Calculated properties

With PET-MAD-S 1.6 (machine-learned potential), we obtain for NaBaHgBi (F-43m, no. 216) an arithmetic mean of the Voigt and Reuss shear moduli of 5.89 GPa, a Young's modulus (Voigt–Reuss–Hill average) of 16.28 GPa, a C11 of 45.75 GPa, a C12 of 11.95 GPa, a C44 of 2.36 GPa and a Poisson's ratio ν<sub>H</sub> in the Hill approximation of 0.383.
Calculations on B<sub>2</sub>NP (P-4m2, no. 115) (-2% uniaxial strain along [001]) with r2SCAN yield an a-axis length of 2.914 Å, a lattice constant c of 4.053 Å, a density of 3.213 g/cm3, a mean nearest-neighbor separation of 1.732 Å, a shortest B–neighbor distance in the first coordination shell of 1.684 Å and a distance from B to its farthest first-shell neighbor of 1.877 Å.
Calculations on Al<sub>5</sub>P<sub>3</sub>As<sub>2</sub> (R3m, no. 160) with SCAN0 yield a calculated band gap of 2.94 eV.
With LAK, we obtain for FeSi<sub>2</sub> (P4/mmm, no. 123) (-1% uniaxial strain along [001]) a calculated band gap of 0.00 eV. Experiment gives unstrained FeSi2 (β, Cmce) a band gap of 0.85 eV (direct).
Calculations on Cs<sub>2</sub>KRbAu<sub>2</sub>P<sub>2</sub> (Pm, no. 6) with HSE06 yield a wavenumber of the lowest-lying optical phonon at the Brillouin zone centre (negative if imaginary) of 26.56 1/cm.
Calculations on BeZnSe<sub>2</sub> (P-4m2, no. 115) (-1% uniaxial strain along [001]) with CHGNet 0.3.0 (machine-learned potential) yield a ΔE vs. the undeformed cell of 0.337 meV atom⁻¹ and a longitudinal stress in uniaxial tension (+) or compression (−) of -0.557 GPa.
With r2SCAN, we obtain for Cs<sub>2</sub>SnP<sub>2</sub> (Ibam, no. 72) a volume per atom of 37.8 Å³/atom.
Calculations on full-Heusler ScPd<sub>2</sub>Sn with AM05 yield an E<sub>form</sub> of -0.91 eV/atom.
With r2SCAN, we obtain for NaSrIrH<sub>6</sub> (F-43m, no. 216) a density of 4.960 g/cm3, a mean nearest-neighbor separation of 1.886 Å, an a-axis length of 7.451 Å and a ⟨d<sub>NN</sub>⟩ (Na site, 12-fold coordination) of 2.641 Å.
With HSE06, we obtain for Pb5S2Se3 (I4/mmm) (+3% biaxial strain in the (001) plane) a calculated band gap of 0.93 eV.
Calculations on Mo<sub>7</sub>Cu (P4/mmm, no. 123) with PBEsol yield a mean density of states in a window of roughly ±0.2 eV centred on E<sub>F</sub> of 0.879 states/eV per atom.
Calculations on CdZnSeTe (P3m1, no. 156) (-3% biaxial strain in the (0001) plane) with HSE06 yield a calculated E<sub>g</sub> (direct) of 0.930 eV, a ΔE vs. the undeformed cell of 14.82 meV atom⁻¹ and a half-trace of the in-plane stress tensor (compression negative) of -2.830 GPa.